Computed values

We ran r2SCAN+rVV10 on the etch step (*Si)3Si(OH) + HF(g) → (*Si)3SiF + H2O(g) (HF replacing OH) on Si(111), with one OH on each top Si atom (1.15 nm² cell) and found that its zero-point energy contribution to the activation energy from the adsorbed state is 0.01 eV, its zero-point vibrational energy correction to the TS energy, with separated reactants as the zero of energy is 0.09 eV, its zero-point correction to the adsorption energy before reaction is 0.08 eV and its zero-point vibrational energy correction to the overall reaction energy, separated reactants to separated products is 0.02 eV.